Computed values

Calculations on an O atom (bonded to 2 In, 1 Ga and 1 Zn at 1.99 to 2.30 Å) in amorphous InGaZnO4 of low density (4.75 g/cm³) (defect-free, quenched sample 1) with HSE06 on r2SCAN geometries (remark: such values missed their lab check; a learned potential made the glass) yield a quadrupole coupling C_Q of ¹⁷O of 2.86 MHz.